CCSD(T)//ωB97X-D3(BJ) run on gas-phase dissociative ionization e⁻ + SiCl3(NMe2) → SiCl2(NMe2)⁺ + Cl + 2 e⁻ (remark: not checked against measurements) finished: thermochemical threshold energy at 0 K = 11.34 eV
RPBE + transition-state theory with a kT/h prefactor run on Si dangling bond back-bonded to two Si and one O near the Al₂O₃/Si(001) interface, 0.6 Å into the Si from interface 1, the upper (001) face of Si against Al2O3, total charge 0, reaction: Si• + H2 → Si-H + H (remark: one path at one site in one model; the released atom ends up bonded, not free; may include a change elsewhere in the stack; the same calculation in HSE06 missed its lab check) finished: log10 of the zero-point-corrected forward rate per second (at 125 °C) = 5.0, log10 of the zero-point-corrected forward rate per second (at 400 °C) = 8.4
r²SCAN+rVV10 on rev-vdW-DF2 geometries run on adsorbate-free Cu₂O(111), ordered monolayer of the alcohol C10H5F17O (R-OH → RO* + H*, R = 1H,1H,2H,2H-perfluorodecyl, H* on a surface anion), 2.15 molecules per square nanometre, with 2 in the computational cell (remark: not checked against measurements; a non-stoichiometric surface may be more stable; protons moved, so the layer isn't quite the equation's product; includes a rearrangement of the surface) finished: reaction energy per molecule (from the uncoated surface and the gas, negative if favourable) = -2.01 eV
LAK on r²SCAN geometries run on amorphous mixed oxide of indium, gallium and zinc in the atomic proportions 3:2:1, O atom (neighbours Ga at 1.97 Å (which has 5 O), Zn at 2.01 Å (4 O), In at 2.06 Å (5 O), In at 2.27 Å (6 O); 3.12 Å from the defect) at interstitial H (charge -1; as H on metal; nearest metals Ga at 1.8 Å, In at 2.0 Å, Zn at 2.4 Å, In at 2.5 Å and Ga at 2.8 Å) (remark: such values missed their lab check; a learned potential made the glass; usually not the lowest form at this charge; includes a lasting rearrangement of the glass) finished: quadrupole coupling C_Q of ¹⁷O = -2.72 MHz, field-gradient asymmetry η = 0.77
r²SCAN with HSE06 band edges run on ordered Sc₀.₁₂₅Al₀.₈₇₅N (space group Cm), Mg-on-Al substitution, ordered alloy, 2a site coordinated by 4 N at an average distance of 1.91 Å, under the growth conditions most favorable for this defect, Δμ_Mg = -0.85 eV and Δμ_Al = -2.23 eV relative to the elemental phases (remark: the host itself is unstable; the chemical potentials are unsure; not checked against measurements) finished: formation energy with Fermi level at valence band top (charge +1) = 2.18 eV, formation energy with Fermi level at valence band top (charge -1) = 2.94 eV, formation energy with Fermi level in mid gap = 0.27 eV
r²SCAN+rVV10 run on amorphous SiO₂ surface with an OH density of 4.1 nm⁻², reaction O-[C4H12NSi]* + CoCp2 → O-Co(C5H5)* + [C4H12NSi]C5H5 (CoCp2 = bis(cyclopentadienyl)cobalt) at a full inhibitor layer of bis(dimethylamino)dimethylsilane (bound by SiMe2(NMe2)2 + H* → SiC4H12N* + C2H7N; 2.1 per nm²), 1.45 nm² periodic slab model (remark: not checked against measurements; from a constrained structure, not a true saddle; its electronic state is in doubt; one patch of a glass that a learned potential made; the slab has a lower form) finished: transition-state energy (relative to the separated reactants) = 3.42 eV, activation barrier (from the adsorbed state) = 4.14 eV
r²SCAN run on monoclinic hafnia, Na-on-Hf substitution, net spin moment: 2 μB for charge +1, 1 μB for charge 0 (remark: the same atoms are lower as another defect; one charge would lose its carrier to a band; such values missed their lab check) finished: effective phonon energy (charge +1, along the +1/0 configuration coordinate) = 19 meV, relaxation energy (charge 0, from the geometry of charge +1) = 1.07 eV, Huang Rhys factor (charge 0, from the geometry of charge +1) = 39, effective phonon energy (charge 0, along the +1/0 configuration coordinate) = 22 meV, emission width at 0 K (electron capture at charge +1) = 0.44 eV
DD-r²SCAN run on wurtzite AlN (space group P63mc), P on Al's site, in its lowest form at each charge (remark: not checked against measurements) finished: relaxation volume (charge 0) = 3.6 Å³, slope of the formation energy with tensile biaxial strain in the (001) plane (charge 0) = 101 meV/%, slope of the formation energy with tensile strain under uniaxial stress along [100] (charge 0) = 36 meV/%
rev-vdW-DF2 run on the reaction CH2CH* → C2H2* + H* on Si-terminated IrSi(011) (axes b < a < c) (remark: not checked against measurements) finished: reaction energy (each species adsorbed separately) = 0.19 eV
ωB97M(2)//PBE0-D3(BJ) run on the gas-phase reaction Hf(NH2)(OMe)3 → Hf(OMe)3 + NH2 (remark: not checked against measurements) finished: bond dissociation enthalpy at 298 K = 427.9 kJ/mol
scalar-relativistic r²SCAN run on single gas-phase pair of neutral Br and Nb atoms, lowest state found, referenced to the free atoms (remark: not checked against measurements) finished: interaction energy (1.3 Å apart) = 51.50 eV, interaction energy (1.4 Å apart) = 32.84 eV, interaction energy (1.5 Å apart) = 20.43 eV, interaction energy (1.6 Å apart) = 12.11 eV, interaction energy (1.8 Å apart) = 2.625 eV, interaction energy (2 Å apart) = -1.770 eV
B3LYP-D4/C-PCM run on aqueous cleavage of the Al-O bond of [Al(OH)3-OSi(OH)3]⁻ (a cluster model of a silicate of Al) by acid hydrolysis with H3O⁺, microsolvated by 3 additional H2O, c(etchant) = 1 mol/L, bond hydrolysis (remark: this method missed its lab check; the metal has fewer neighbors than in many solids, so may react far more easily than its film; the metal may hold too few waters; ωB97M-V's barriers on metals are below measured ones; forms with a further bridge, which can be much lower, were left out) finished: Gibbs energy rise at 25 °C (between the two points that set ωB97M-V's barrier) = 54.1 kJ/mol
ωB97M-V//ωB97X-D3(BJ) run on gas-phase dissociation Ni(CO)(PMe3) → Ni(PMe3) + CO (remark: not checked against measurements; far from the other functionals; a ground state's spin is unsure) finished: bond dissociation energy at 0 K = 2.01 eV
CCSD(T)//ωB97X-D3(BJ) run on gas-phase dissociative ionization e⁻ + AlCl(NHtBu) → Al(NHtBu) + Cl⁺ + 2 e⁻ (remark: not checked against measurements) finished: thermochemical threshold energy at 0 K = 16.20 eV
r²SCAN+rVV10 run on one tantalum atom on an unsupported 1T-phase HfS₂ monolayer with one sulfur vacancy on the upper side, adsorption site on approach from below (remark: the spin state depends on the k-mesh) finished: Hirshfeld moment of Ta = 0.12 μB, net spin moment = 1 μB
r²SCAN+rVV10 run on HfO₂ (polar orthorhombic Pca2₁) doped with Ba on 6.25% of the cation sublattice and charge-balanced by vacancies on 3.12% of O sites, zero stress, single Hf₃₀Ba₂O₆₂ SQS, single domain, axis 1 ∥ long axis, axis 3 ∥ P (fluorite reference) (remark: not checked against measurements) finished: piezoelectric constant e33 = -1.48 C/m², piezoelectric constant e31 = -1.59 C/m², piezoelectric constant e32 = -1.80 C/m², piezoelectric constant e15 = -0.32 C/m², piezoelectric constant e24 = 0.44 C/m²
optB88-vdW//rev-vdW-DF2 run on CN on the (111) surface of rhodium precovered with 5.0 CH₃C species per nm², periodic surface cell of 1.01 square nanometres (remark: the same calculation in rev-vdW-DF2 missed its lab check on clean surfaces) finished: formation energy (against CH4(g), NH3(g) and H2(g)) = 1.96 eV, change in adsorption energy from the clean surface (positive if weaker) = -0.22 eV
r²SCAN run on Ba-doped tetragonal (P42/nmc) HfO₂ with Ba on 3.12% of cation sites and compensating vacancies on 1.56% of O sites, on a (111) polar-phase template at +3% epitaxial strain, in its own energetically favored orientation, one Hf₃₁BaO₆₃ quasirandom configuration (remark: the same calculation in r2SCAN+rVV10 missed its lab check; the tetragonal cell is distorted, and is tetragonal only on average) finished: mean static permittivity (at fixed strain) = 24.7, static permittivity normal to the film (at fixed strain, with its fourfold axis at about 55° to the film's normal) = 23.0, lowest principal static permittivity (at fixed strain) = 19.0, middle principal static permittivity (at fixed strain) = 27.3, highest principal static permittivity (at fixed strain) = 27.9
rev-vdW-DF2//r²SCAN+rVV10 run on platinum (111) surface, bare before adsorption, with 15.0 × 10¹⁴ Cl atoms/cm² adsorbed, reaction 1/2 Cl2(g) → Cl(surface), in-plane supercell area: 0.80 nm2 (remark: r2SCAN+rVV10 missed its lab check; a rebuilt layer, which a real surface needn't reach; r2SCAN+rVV10's magnetism here may be an artefact) finished: mean reaction energy (from zero up to this coverage) = -1.00 eV, mean reaction energy (from 11.2 per nm² up to this coverage) = -0.60 eV
ωB97M-V//r²SCAN+rVV10 run on (001) SnF₄, reaction Sn* + 4 F* + 4 Hacac(g) → Sn vacancy + Sn(acac)4(g) + 4 HF(g) at a top Sn atom (originally bonded to 6 F), in-plane supercell area: 1.65 nm2 (remark: r2SCAN+rVV10 missed its lab check on which materials etch) finished: overall reaction energy per atom removed = 4.35 eV
r²SCAN+rVV10 run on m-ZrO₂(1̄11) hydroxylated with 4.5 bridging OH nm⁻², inhibitor layer of butanal (bound by butanal + H* → C4H9O*), 1.33 nm² slab cell, inhibitor loading 0.8 molecules/nm² finished: fraction of the surface covered by the molecules' van der Waals spheres = 0.20, diameter of the widest opening = 8.7 Å, mean height of the molecules' top atoms above the surface = 5.2 Å
ωB97X-D3(BJ) run on gaseous W(CO)4(NH3), name: amminetetracarbonyltungsten finished: largest C-W-N angle = 158 degrees
HSE06 on r²SCAN geometries run on a-InGaZnO₄ (cooling rate 3 K/ps), Ga atom (bonded to 4 O at 1.80 to 1.88 Å), no defects, quench #2 (remark: such values missed their lab check; a learned potential made the glass) finished: quadrupole coupling C_Q of ⁷¹Ga = -15.3 MHz
ωB97M-V/C-PCM//B3LYP-D4 run on HF₂⁻-induced Si–C bond scission in Si(OSiH₃)₂(OH)–CH₃ (low-k OSG cluster model) in aqueous solution, 3 added explicit waters, c(etchant) = 1 mol/L, along the associative path (remark: this method missed its lab check; the change with temperature is unreliable) finished: log10 of the Eyring rate per bond in s⁻¹ (80 °C, 1 mol/L of etchant) = -13.5